DFT results

Formula, Case, Method, Remark, "log₁₀ of the equilibrium fractional surface coverage of the undissociated molecule at 250 °C, reactions excluded"
a-HfO2 slab with 6.7 surface OH per nm², "tetrakis(dimethylamido)hafnium adsorbed on a full inhibitor layer of imidazole (bound by imidazole + OH* → C3H3N2* + H2O; 3.3 per nm²), 1.19 nm² slab cell, gas phase at 10 Pa", transition-state theory on HSE06-D3(BJ)//r2SCAN+rVV10, not checked against measurements; one patch of a glass that a learned potential made; with estimated vibrations, -3.6